largely disordered BeRh/amorphous ZrO2 stack, with 4.5 interfacial O atoms per nm² by DFT (r2SCAN) (remark: a learned potential made the glass; this method failed its lab check) -> Φm,eff 4.312 eV
Ni/amorphous HfSiO4 stack by DFT (r2SCAN) (remark: a learned potential made the glass; this method failed a lab check: effective work function on HfO₂) -> Φm,eff 4.459 eV